Q: What does RPBE give for tetragonal CuPt intermetallic (P4/mmm) (remark: doubtful: the cell and its end members may not have kept one structure)?
A: The mixing enthalpy (reference states: Cu and Pt, both in space group Fm-3m) is -123.1 meV atom⁻¹.